Computed values

| formula | symmetry | functional | result |
|---|---|---|---|
| AcCrPuO6 | P-31c | r2SCAN+U | avg. Bader vol. (Cr) 7.6 Å³; avg. Bader vol. (Ac) 22.8 Å³; avg. Bader vol. (Pu) 14.1 Å³; avg. Bader vol. (O) 14.9 Å³ |
| La2Cu3Al5 | No. 72 | DFT (r2SCAN) | avg. Bader vol. (La) 22.5 Å³; avg. Bader vol. (Cu) 23.6 Å³; avg. Bader vol. (Al) 15.2 Å³ |
| CuCoF5 | No. 71 | r2SCAN+U | avg. Bader vol. (Cu) 8.7 Å³; avg. Bader vol. (Co) 8.6 Å³; avg. Bader vol. (F) 14.7 Å³ |
| LaCoRhP2 | No. 119 | DFT (r2SCAN) | avg. Bader vol. (La) 21.4 Å³; avg. Bader vol. (Co) 11.6 Å³; avg. Bader vol. (Rh) 16.4 Å³; avg. Bader vol. (P) 18.1 Å³ |
| DyTl3 | No. 221 | DFT (r2SCAN) | avg. Bader vol. (Dy) 19.2 Å³; avg. Bader vol. (Tl) 28.6 Å³ |
| In8Sn2Bi | No. 12 | DFT (r2SCAN) | avg. Bader vol. (In) 26.8 Å³; avg. Bader vol. (Sn) 28.6 Å³; avg. Bader vol. (Bi) 34.7 Å³ |
| CsKEu2I6 | No. 38 | r2SCAN+rVV10 | avg. Bader vol. (Cs) 43.5 Å³; avg. Bader vol. (K) 25.8 Å³; avg. Bader vol. (Eu) 21.8 Å³; avg. Bader vol. (I) 57.0 Å³ |
| Cs8H5F3 | No. 166 | r2SCAN+rVV10 | avg. Bader vol. (Cs) 39.3 Å³; avg. Bader vol. (H) 18.8 Å³; avg. Bader vol. (F) 18.1 Å³ |
| Ca12MgAg5 | No. 71 | DFT (r2SCAN) | avg. Bader vol. (Ca) 20.9 Å³; avg. Bader vol. (Mg) 78.6 Å³; avg. Bader vol. (Ag) 49.8 Å³ |
| KScSnBr6 | No. 163 | r2SCAN+rVV10 | avg. Bader vol. (K) 22.0 Å³; avg. Bader vol. (Sc) 10.4 Å³; avg. Bader vol. (Sn) 23.4 Å³; avg. Bader vol. (Br) 41.2 Å³ |
| Sr2BiGeS5 | No. 36 | r2SCAN+rVV10 | avg. Bader vol. (Sr) 18.9 Å³; avg. Bader vol. (Bi) 22.6 Å³; avg. Bader vol. (Ge) 15.0 Å³; avg. Bader vol. (S) 29.2 Å³ |
| Bi3ZrNbO9 | No. 4 | DFT (r2SCAN) | avg. Bader vol. (Bi) 18.7 Å³; avg. Bader vol. (Zr) 10.4 Å³; avg. Bader vol. (Nb) 9.4 Å³; avg. Bader vol. (O) 13.8 Å³ |
| AgPd2F5 | No. 12 | DFT (r2SCAN) | avg. Bader vol. (Ag) 21.1 Å³; avg. Bader vol. (Pd) 15.2 Å³; avg. Bader vol. (F) 12.6 Å³ |
| C10H16Cl6 | C2/c | r2SCAN+rVV10 | avg. Bader vol. (C) 7.7 Å³; avg. Bader vol. (H) 6.2 Å³; avg. Bader vol. (Cl) 28.9 Å³ |
| ditellurium bromide | No. 8 | r2SCAN+rVV10 | avg. Bader vol. (Te) 33.4 Å³; avg. Bader vol. (Br) 34.8 Å³ |
| Ag2Ta2(P2O7)3 | P63/m | DFT (r2SCAN) | avg. Bader vol. (Ag) 19.5 Å³; avg. Bader vol. (Ta) 8.9 Å³; avg. Bader vol. (P) 2.9 Å³; avg. Bader vol. (O) 16.5 Å³ |